Calculated properties

crystal	symmetry	method	result
ZrGe8Si3Se24(211) slab	P1	r2SCAN+rVV10	surface formation energy 0.5 J/m2
SnHgAg2TeS3	Cm	HSE06+D3	E_f -0.2 eV atom⁻¹
W2K3O7	I4/mmm	r2SCAN	theoretical density 6.06 g/cm3; E_hull (compound itself excluded from the hull) 32 meV atom⁻¹; cohesive energy of the solid 5.52 eV atom⁻¹; total density of states (TDOS) at EF 0.30 per eV per atom
Nb5ZnS12	P2/c	r2SCAN+rVV10	magnetization M 0.0 μB/atom
InPdNiMg	F-43m	r2SCAN	shear modulus 35 GPa; elastic modulus 95 GPa
Pt2Pd2Ni(107) slab	I4/mmm	r2SCAN	vacuum work function 5.1 eV
Sr2CaF6	I4/mmm	r2SCAN	theoretical density 3.98 g/cm3; E_hull (compound itself excluded from the hull) 14 meV atom⁻¹; cohesive energy of the solid 5.44 eV atom⁻¹
MnCaSi	P4/nmm	r2SCAN+rVV10	calculated band gap Eg 0.1 eV